DFT results

formula; symmetry; system; method; atomic volume [Å³ per atom]
Pd₂KP₂; I4/mmm, no. 139; no spin; r2SCAN; 21.4
MnWB₂; I4₁md, no. 109; -; r2SCAN; 9.5
RbAgBr3; I4/mmm; no spin; HSEsol; 29.9
MgAuCd; P-62m; -; r2SCAN; 19.5
AlInLi₂S₄; I4̄, no. 82; -; r2SCAN; 21.3
Rb₂SiSeS₂; C2/m, no. 12; -; r2SCAN+rVV10; 30.5
PtBrCl; R-3m; -; r2SCAN+rVV10; 25.1
FeCs₄S₅; P1̄, no. 2; -; r2SCAN+rVV10; 33.3